When hole-type charge carriers in Sr2CaIn2As4 in C2/m, monoclinic is calculated with HSE06 with spin–orbit coupling, the highest power factor over relaxation time (300 K) is 6.8 ×10¹⁰ W/(m K² s), the highest power factor over relaxation time (600 K) is 19 ×10¹⁰ W/(m K² s) and the highest power factor over relaxation time (900 K) is 35 ×10¹⁰ W/(m K² s).
When free carriers (electrons) in Ag2PdF6 in P42/mnm, tetragonal is calculated with r2SCAN with spin–orbit coupling (remark: The undoped crystal's own electrons and holes change the coefficient by 10 μV/K or more up to 10¹⁹ per cm³ at 900 K, and the second set's often at heavier doping and lower temperature too. Those values hang on the gap, and on giving electrons and holes the same relaxation time. r2SCAN usually makes a gap too narrow. HSE06 gives these bands a gap of 1.92 eV), the highest power factor over relaxation time (300 K) is 15 ×10¹⁰ W/(m K² s), the highest power factor over relaxation time (600 K) is 25 ×10¹⁰ W/(m K² s) and the highest power factor over relaxation time (900 K) is 32 ×10¹⁰ W/(m K² s).
When hole-type charge carriers in ScCu4In in F-43m, cubic is calculated with r2SCAN with spin–orbit coupling (remark: The undoped crystal's own electrons and holes change the coefficient by 10 μV/K or more up to 10²¹ per cm³ at 300 K, up to 10²¹ at 600 K and up to 10²¹ at 900 K, and the second set's often at heavier doping and lower temperature too. Those values hang on the overlap, and on giving electrons and holes the same relaxation time. r2SCAN can close a real gap. HSE06 gives these bands no gap), the highest power factor over relaxation time (300 K) is 14 ×10¹⁰ W/(m K² s), the highest power factor over relaxation time (600 K) is 48 ×10¹⁰ W/(m K² s) and the highest power factor over relaxation time (900 K) is 73 ×10¹⁰ W/(m K² s).
We ran HSE06 with spin–orbit coupling on hole-type charge carriers in Ag2AlBSe4 in I-4, tetragonal and found that its highest power factor over relaxation time (300 K) is 25 ×10¹⁰ W/(m K² s), its highest power factor over relaxation time (600 K) is 52 ×10¹⁰ W/(m K² s) and its highest power factor over relaxation time (900 K) is 64 ×10¹⁰ W/(m K² s).